detailed balance with unit sticking on rev-vdW-DF2 gives NH3 on the Si/Ti-terminated C54 TiSi2(131) surface (a < b < c setting) (remark: this method missed its lab check on binding energies) a log10 of the desorption rate constant in s⁻¹ (200 °C) of 0.4, a log10 of the desorption rate constant in s⁻¹ (300 °C) of 2.9 and a log10 of the desorption rate constant in s⁻¹ (400 °C) of 4.6.

detailed balance with unit sticking on rev-vdW-DF2 predicts that WF5 adsorbed on the W(110) surface (remark: this method missed its lab check on binding energies) has a log10 of the desorption rate constant in s⁻¹ (200 °C) of -21.4, a log10 of the desorption rate constant in s⁻¹ (300 °C) of -14.3 and a log10 of the desorption rate constant in s⁻¹ (400 °C) of -9.4.

detailed balance with unit sticking on optB88-vdW//rev-vdW-DF2 gives SiH2Cl2 adsorbed on Rh(211) (remark: the same calculation in rev-vdW-DF2 missed its lab check on binding energies) a log10 of the desorption rate constant in s⁻¹ (200 °C) of 6.9, a log10 of the desorption rate constant in s⁻¹ (300 °C) of 8.5 and a log10 of the desorption rate constant in s⁻¹ (400 °C) of 9.5.

detailed balance with unit sticking on RPBE//rev-vdW-DF2 gives HMe-amd adsorbed on Ni/Si-terminated NiSi(111) (HMe-amd: N,N'-dimethylacetamidine) (remark: the same calculation in rev-vdW-DF2 missed its lab check on binding energies) a log10 of the desorption rate constant in s⁻¹ (200 °C) of 10.5, a log10 of the desorption rate constant in s⁻¹ (300 °C) of 12.2 and a log10 of the desorption rate constant in s⁻¹ (400 °C) of 13.3.

detailed balance with unit sticking on r2SCAN+rVV10//rev-vdW-DF2 predicts that cyclo[CH2CH2CH2CH2CH2CH2CHCH](ads) on Cu(111) (remark: the same calculation in rev-vdW-DF2 missed its lab check on binding energies) has a log10 of the desorption rate constant in s⁻¹ (200 °C) of 6.2, a log10 of the desorption rate constant in s⁻¹ (300 °C) of 8.0 and a log10 of the desorption rate constant in s⁻¹ (400 °C) of 9.3.

detailed balance with unit sticking on rev-vdW-DF2 predicts that NHNH adsorbed on the Mo/N-terminated (001) surface of β-Mo2N (remark: this method missed its lab check on binding energies) has a log10 of the desorption rate constant in s⁻¹ (200 °C) of -20.1, a log10 of the desorption rate constant in s⁻¹ (300 °C) of -13.5 and a log10 of the desorption rate constant in s⁻¹ (400 °C) of -8.9.

detailed balance with unit sticking on rev-vdW-DF2 gives EtCpH adsorbed on Ru/Si-terminated CsCl-type RuSi(110) (EtCpH: 1-ethylcyclopentadiene) (remark: this method missed its lab check on binding energies) a log10 of the desorption rate constant in s⁻¹ (200 °C) of 4.0, a log10 of the desorption rate constant in s⁻¹ (300 °C) of 6.6 and a log10 of the desorption rate constant in s⁻¹ (400 °C) of 8.4.

detailed balance with unit sticking on rev-vdW-DF2 predicts that CH2CHCCH adsorbed on Co/Si-terminated CoSi2(110) (remark: this method missed its lab check on binding energies) has a log10 of the desorption rate constant in s⁻¹ (200 °C) of -9.8, a log10 of the desorption rate constant in s⁻¹ (300 °C) of -4.7 and a log10 of the desorption rate constant in s⁻¹ (400 °C) of -1.2.

detailed balance with unit sticking on r2SCAN+rVV10//rev-vdW-DF2 predicts that adsorbed H2 on the silicon-terminated (210) surface of TiSi (indexed with b < c < a) (remark: the same calculation in rev-vdW-DF2 missed its lab check on binding energies) has a log10 of the desorption rate constant in s⁻¹ (200 °C) of 11.0, a log10 of the desorption rate constant in s⁻¹ (300 °C) of 11.5 and a log10 of the desorption rate constant in s⁻¹ (400 °C) of 12.0.

detailed balance with unit sticking on RPBE//rev-vdW-DF2 predicts that HCHO adsorbed on tetragonal MoSi2(110) with mixed Mo/Si termination (remark: the same calculation in rev-vdW-DF2 missed its lab check on binding energies) has a log10 of the desorption rate constant in s⁻¹ (200 °C) of 6.9, a log10 of the desorption rate constant in s⁻¹ (300 °C) of 8.8 and a log10 of the desorption rate constant in s⁻¹ (400 °C) of 10.0.

detailed balance with unit sticking on rev-vdW-DF2 predicts that CH2NH adsorbed on the (110) facet of Al3Ta with Al as the terminating layer (remark: this method missed its lab check on binding energies) has a log10 of the desorption rate constant in s⁻¹ (200 °C) of 1.8, a log10 of the desorption rate constant in s⁻¹ (300 °C) of 4.6 and a log10 of the desorption rate constant in s⁻¹ (400 °C) of 6.5.

detailed balance with unit sticking on r2SCAN+rVV10//rev-vdW-DF2 gives BH3 adsorbed on the Ru(10-11) surface (remark: the same calculation in rev-vdW-DF2 missed its lab check on binding energies) a log10 of the desorption rate constant in s⁻¹ (200 °C) of -18.4, a log10 of the desorption rate constant in s⁻¹ (300 °C) of -12.3 and a log10 of the desorption rate constant in s⁻¹ (400 °C) of -8.0.

detailed balance with unit sticking on rev-vdW-DF2 gives CH3CH2CH2CH3 adsorbed on an aluminum-terminated γ-TiAl(110) slab (remark: this method missed its lab check on binding energies) a log10 of the desorption rate constant in s⁻¹ (200 °C) of 12.2, a log10 of the desorption rate constant in s⁻¹ (300 °C) of 12.7 and a log10 of the desorption rate constant in s⁻¹ (400 °C) of 13.0.

detailed balance with unit sticking on RPBE//rev-vdW-DF2 predicts that adsorbed N2 on the silicon-terminated (210) surface of HfSi (indexed with b < c < a) (remark: the same calculation in rev-vdW-DF2 missed its lab check on binding energies) has a log10 of the desorption rate constant in s⁻¹ (200 °C) of 11.8, a log10 of the desorption rate constant in s⁻¹ (300 °C) of 12.2 and a log10 of the desorption rate constant in s⁻¹ (400 °C) of 12.6.

detailed balance with unit sticking on rev-vdW-DF2 gives HI adsorbed on the (110) facet of Al3Ti with Al as the terminating layer (remark: this method missed its lab check on binding energies; some starts fell apart, so it may be short-lived) a log10 of the desorption rate constant in s⁻¹ (200 °C) of 11.6, a log10 of the desorption rate constant in s⁻¹ (300 °C) of 12.0 and a log10 of the desorption rate constant in s⁻¹ (400 °C) of 12.3.

detailed balance with unit sticking on r2SCAN+rVV10//rev-vdW-DF2 predicts that SiH3OC(CH3)(CHC(CH3)(O)) adsorbed on Sc/Si-terminated ScSi(010) (axes c < a < b) (remark: the same calculation in rev-vdW-DF2 missed its lab check on binding energies; the program warned about an electronic state; a lower, chelated state may have been missed) has a log10 of the desorption rate constant in s⁻¹ (200 °C) of -19.0, a log10 of the desorption rate constant in s⁻¹ (300 °C) of -12.2 and a log10 of the desorption rate constant in s⁻¹ (400 °C) of -7.4.

detailed balance with unit sticking on r2SCAN+rVV10//rev-vdW-DF2 predicts that HCl adsorbed on the Mo(110) surface (remark: the same calculation in rev-vdW-DF2 missed its lab check on binding energies; some starts fell apart, so it may be short-lived) has a log10 of the desorption rate constant in s⁻¹ (200 °C) of 9.8, a log10 of the desorption rate constant in s⁻¹ (300 °C) of 10.4 and a log10 of the desorption rate constant in s⁻¹ (400 °C) of 10.9.

detailed balance with unit sticking on r2SCAN+rVV10//rev-vdW-DF2 gives CH3CH2CH3 adsorbed on the Ni(111) surface (remark: the same calculation in rev-vdW-DF2 missed its lab check on binding energies) a log10 of the desorption rate constant in s⁻¹ (200 °C) of 10.7, a log10 of the desorption rate constant in s⁻¹ (300 °C) of 11.4 and a log10 of the desorption rate constant in s⁻¹ (400 °C) of 11.8.

detailed balance with unit sticking on optB88-vdW//rev-vdW-DF2 predicts that RhCl(CO)2 adsorbed on RhSi(011) (MnP type, b < a < c setting) with Si termination (remark: the same calculation in rev-vdW-DF2 missed its lab check on binding energies) has a log10 of the desorption rate constant in s⁻¹ (200 °C) of -17.8, a log10 of the desorption rate constant in s⁻¹ (300 °C) of -11.6 and a log10 of the desorption rate constant in s⁻¹ (400 °C) of -7.2.

detailed balance with unit sticking on rev-vdW-DF2 predicts that Al(C2H5)2(EtCp) adsorbed on Al/Ni-terminated NiAl(110) (remark: this method missed its lab check on binding energies; a bond is so stretched that an adsorbate may be little more than its pieces; some starts fell apart, so it may be short-lived) has a log10 of the desorption rate constant in s⁻¹ (200 °C) of 4.4, a log10 of the desorption rate constant in s⁻¹ (300 °C) of 6.9 and a log10 of the desorption rate constant in s⁻¹ (400 °C) of 8.7.

detailed balance with unit sticking on RPBE//rev-vdW-DF2 predicts that Br atom adsorbed on the Si-terminated NbSi2(10-12) surface (remark: the same calculation in rev-vdW-DF2 missed its lab check on binding energies) has a log10 of the desorption rate constant in s⁻¹ (200 °C) of -14.5, a log10 of the desorption rate constant in s⁻¹ (300 °C) of -9.5 and a log10 of the desorption rate constant in s⁻¹ (400 °C) of -6.0.

detailed balance with unit sticking on optB88-vdW//rev-vdW-DF2 predicts that C2H2/HfN(100) with mixed Hf/N termination (remark: the same calculation in rev-vdW-DF2 missed its lab check on binding energies; the program warned about an electronic state) has a log10 of the desorption rate constant in s⁻¹ (200 °C) of -4.2, a log10 of the desorption rate constant in s⁻¹ (300 °C) of -0.6 and a log10 of the desorption rate constant in s⁻¹ (400 °C) of 1.9.

detailed balance with unit sticking on optB88-vdW//rev-vdW-DF2 gives CH2CHCHCHCCH/θ-CuAl2(001) (Al-terminated) (remark: the same calculation in rev-vdW-DF2 missed its lab check on binding energies) a log10 of the desorption rate constant in s⁻¹ (200 °C) of -13.5, a log10 of the desorption rate constant in s⁻¹ (300 °C) of -7.5 and a log10 of the desorption rate constant in s⁻¹ (400 °C) of -3.4.

detailed balance with unit sticking on rev-vdW-DF2 predicts that Si3H8 adsorbed on the (110) facet of Mo3Si with Si as the terminating layer (remark: this method missed its lab check on binding energies) has a log10 of the desorption rate constant in s⁻¹ (200 °C) of -3.7, a log10 of the desorption rate constant in s⁻¹ (300 °C) of 0.3 and a log10 of the desorption rate constant in s⁻¹ (400 °C) of 3.1.

detailed balance with unit sticking on r2SCAN+rVV10//rev-vdW-DF2 gives HF adsorbed on the Co(0001) surface (remark: the same calculation in rev-vdW-DF2 missed its lab check on binding energies) a log10 of the desorption rate constant in s⁻¹ (200 °C) of 11.5, a log10 of the desorption rate constant in s⁻¹ (300 °C) of 11.7 and a log10 of the desorption rate constant in s⁻¹ (400 °C) of 11.9.

detailed balance with unit sticking on RPBE//rev-vdW-DF2 predicts that CH3CN/CoSi(100) with mixed Co/Si termination (remark: the same calculation in rev-vdW-DF2 missed its lab check on binding energies) has a log10 of the desorption rate constant in s⁻¹ (200 °C) of 11.0, a log10 of the desorption rate constant in s⁻¹ (300 °C) of 11.9 and a log10 of the desorption rate constant in s⁻¹ (400 °C) of 12.5.

detailed balance with unit sticking on optB88-vdW//rev-vdW-DF2 predicts that CH3OH/CoAl(110) with mixed Al/Co termination (remark: the same calculation in rev-vdW-DF2 missed its lab check on binding energies) has a log10 of the desorption rate constant in s⁻¹ (200 °C) of 9.4, a log10 of the desorption rate constant in s⁻¹ (300 °C) of 10.5 and a log10 of the desorption rate constant in s⁻¹ (400 °C) of 11.1.

detailed balance with unit sticking on optB88-vdW//rev-vdW-DF2 gives Hacac adsorbed on Al-terminated RuAl(100) (Hacac: acetylacetone (enol)) (remark: the same calculation in rev-vdW-DF2 missed its lab check on binding energies; some starts fell apart, so it may be short-lived) a log10 of the desorption rate constant in s⁻¹ (200 °C) of -9.5, a log10 of the desorption rate constant in s⁻¹ (300 °C) of -4.4 and a log10 of the desorption rate constant in s⁻¹ (400 °C) of -0.9.

detailed balance with unit sticking on RPBE//rev-vdW-DF2 predicts that adsorbed CH2CCHCCH on the Si-terminated (011) facet of PtSi (axes chosen so that b < a < c) (remark: the same calculation in rev-vdW-DF2 missed its lab check on binding energies) has a log10 of the desorption rate constant in s⁻¹ (200 °C) of -6.2, a log10 of the desorption rate constant in s⁻¹ (300 °C) of -1.9 and a log10 of the desorption rate constant in s⁻¹ (400 °C) of 1.1.

detailed balance with unit sticking on rev-vdW-DF2 predicts that SiBr3I adsorbed on Si-terminated ZrSi2(021) (axes c < a < b) (remark: this method missed its lab check on binding energies) has a log10 of the desorption rate constant in s⁻¹ (200 °C) of 9.4, a log10 of the desorption rate constant in s⁻¹ (300 °C) of 10.6 and a log10 of the desorption rate constant in s⁻¹ (400 °C) of 11.4.

detailed balance with unit sticking on rev-vdW-DF2 predicts that CH3OH adsorbed on the (10-12) facet of TaSi2 with Si as the terminating layer (remark: this method missed its lab check on binding energies) has a log10 of the desorption rate constant in s⁻¹ (200 °C) of 10.8, a log10 of the desorption rate constant in s⁻¹ (300 °C) of 11.7 and a log10 of the desorption rate constant in s⁻¹ (400 °C) of 12.3.

detailed balance with unit sticking on optB88-vdW//rev-vdW-DF2 predicts that CH3 adsorbed on Ni-terminated δ-Ni2Si(100) (axes b < a < c) (remark: the same calculation in rev-vdW-DF2 missed its lab check on binding energies) has a log10 of the desorption rate constant in s⁻¹ (200 °C) of -4.6, a log10 of the desorption rate constant in s⁻¹ (300 °C) of -0.9 and a log10 of the desorption rate constant in s⁻¹ (400 °C) of 1.7.